With r²SCAN+SOC, we obtain for an Au-for-Nb substitution (Au_Nb) (5-fold site) in Ba2Nb5O9 (space group P4/mmm) (on 1 of 10 sublattice sites) an average DOS within approximately ±0.4 eV of the Fermi level of 0.123 states/eV per atom.
With HSE06, we obtain for a Si-for-C substitution (Si_C) (site 3 of 4) in Hf2TiC3 (space group P-3m1) (on 1 of 24 sublattice sites) an average DOS within approximately ±0.4 eV of the Fermi level of 0.118 states/eV per atom.